Computed values

Crystal, Case, Theory, Remark, "Si 2p3/2 BE (vs. E_vac of the adsorbate-free surface, one-point calibration to experiment) [eV]"
hydroxylated monoclinic ZrO2 (001) facet with 7.5 μ-OH groups per nm², "Si atom (in C3H9Si; bonded to 3 C, and to O of the surface) of the adsorbed product of the step O-H* + SiMe3(NMe2) → O-SiMe3* + HNMe2, 0.93 nm⁻² coverage", HSE06 ΔSCF on r2SCAN+rVV10 geometries, "its lab check passed, but had no case like this; the product may have lower forms", 105.55